PBEsol predicts that Na2ZnBr4 (Pnma) (-0.8% biaxial strain in the (001) plane) has a maximum distance from Na to its first-shell neighbors of 2.990 Å and a (001) out-of-plane strain of 0.601 %.
PBE predicts that Na₂FBr (Pmmn) (-0.8% isotropic strain within the (100) plane) has a maximum distance from Na to its first-shell neighbors of 2.492 Å and a (100) out-of-plane strain of 0.369 %.
PBE predicts that NaFeMnO4 (Imma) (-1.5% uniaxial strain along [001]) has a maximum distance from Na to its first-shell neighbors of 2.173 Å and an average transverse strain of 0.625 %.
PBEsol predicts that NaYIr₅Ag₅ (Cmm2) (external pressure of 6 GPa) has a maximum distance from Na to its first-shell neighbors of 2.946 Å and a volume change of -4.158 %.
PBEsol gives Na5InSe2S2 (P21) (-0.5% uniaxial strain along [001]) a maximum distance from Na to its first-shell neighbors of 3.710 Å and an average transverse strain of 0.211 %.
PBE gives NaCrSe₂ (C2/m) (external pressure of 2 GPa) (remark: not the ground state) a maximum distance from Na to its first-shell neighbors of 2.939 Å and a volume change of -3.818 %.
PBE gives Na₃Ag₂F₅ (Immm) ([001] axis strained uniaxially by -2%) a maximum distance from Na to its first-shell neighbors of 2.451 Å and an average transverse strain of 0.766 %.
PBE predicts that Na₄SiO₄ (P1̄) ([010] axis strained uniaxially by -3%) has a maximum distance from Na to its first-shell neighbors of 2.518 Å and an average transverse strain of 0.767 %.
PBEsol gives Na₆CS (Pmmm) (external pressure of 1.5 GPa) a maximum distance from Na to its first-shell neighbors of 3.077 Å and a volume change of -6.293 %.
PBEsol predicts that RbNaLi₂O₂ (Pmn2₁) ([001] axis strained uniaxially by -1.2%) has a maximum distance from Na to its first-shell neighbors of 2.518 Å and an average transverse strain of 0.089 %.
PBEsol gives T1-phase NaNbO₃ a maximum distance from Na to its first-shell neighbors of 2.918 Å.
PBEsol gives Na2HgGeO4 (Pmm2) (at 4.5 GPa) a maximum distance from Na to its first-shell neighbors of 2.350 Å and a volume change of -3.867 %.
LDA gives NaTiSSe (Pmm2) (+1% isotropic strain within the (001) plane) a maximum distance from Na to its first-shell neighbors of 2.796 Å and a (001) out-of-plane strain of -1.123 %.
PBE predicts that Na₆Cl₅Br (Cmmm) (-0.5% isotropic strain within the (010) plane) has a maximum distance from Na to its first-shell neighbors of 2.966 Å and a (010) out-of-plane strain of 0.246 %.
PBEsol gives orthorhombic NaTaO₃ (Pnma) a maximum distance from Na to its first-shell neighbors of 2.728 Å.
PBEsol gives Na₂TeO₃ (Pma2) a maximum distance from Na to its first-shell neighbors of 2.499 Å.
PBEsol predicts that Na4SnO4 (P-1) has a maximum distance from Na to its first-shell neighbors of 2.592 Å.
r²SCAN gives Na₃Y₃Se₅S (Cm) (external pressure of 2 GPa) a maximum distance from Na to its first-shell neighbors of 3.010 Å and a volume change of -4.225 %.
PBEsol predicts that Na₂Sb₂TeSe₃ (Pm) (-1% isotropic strain within the (001) plane) has a maximum distance from Na to its first-shell neighbors of 3.150 Å and a (001) out-of-plane strain of 0.953 %.
PBEsol gives Na₃BiO₄ (Cmmm) (-2.4% isotropic strain within the (001) plane) a maximum distance from Na to its first-shell neighbors of 2.563 Å and a (001) out-of-plane strain of 0.986 %.
PBEsol predicts that NaZnHBr2 (Pmmm) (at 10 GPa) has a maximum distance from Na to its first-shell neighbors of 2.907 Å and a volume change of -16.05 %.
PBEsol gives NaLi2F3 (P2/m) (-0.5% biaxial strain in the (010) plane) a maximum distance from Na to its first-shell neighbors of 2.192 Å and a (010) out-of-plane strain of 0.334 %.
PBEsol gives Na₈Ti₃SnO₁₂ (C2) (external pressure of 8 GPa) a maximum distance from Na to its first-shell neighbors of 2.459 Å and a volume change of -6.885 %.